Computed values

DFT-r2SCAN gives Ag1 Mg4 Zr1 (space group P4/mmm, tetragonal) a plasma energy of 4.54 eV, a Fermi velocity v$_{F}$ (rms) of 6.01 ×10⁵ m/s, a ρ$_{0}$ × λ of 15.1 ×10⁻¹⁶ Ω m², a minimum plasma frequency of 2.80 eV, a maximum plasma frequency of 5.19 eV and a best-axis ρλ of 11.5 ×10⁻¹⁶ Ω m².

DFT-r2SCAN gives Cs1 Gd1 O12 P4 (space group P2$_{1}$/c, monoclinic) an energy above the ground-state hull of 0.0 meV/atom, a cohesion energy of 5.57 eV/atom and a density of 4.03 g/cm³.

r2SCAN shifted to the HSE06 gap gives Tm3Au3Sb4 (space group I-43d) (remark: 4f levels left out) a RI (long-wavelength limit) of 4.61, an electronic part of the relative permittivity (ε$_{el}$) of 21.3, a real refractive index (589 nm) of 5.38, a direct absorption onset at α = 1 μm⁻¹ of 1.28 eV, a calculated onset–gap separation (E$_{onset}$ − E$_{gap}$) of 0.31 eV and a direct absorption onset at α = 10 μm⁻¹ of 1.62 eV.

r2SCAN+SOC predicts that ordered PbZr$_{0.6}$Ti$_{0.4}$O$_{3}$ (space group R3m, rhombohedral) has a valence-band spin splitting of 9 meV, a linear spin-splitting coefficient for holes of 0.35 eV Å, a spin-orbit-induced spin splitting in the conduction band of 9 meV and a linear spin-splitting coefficient of the conduction band of 0.23 eV Å.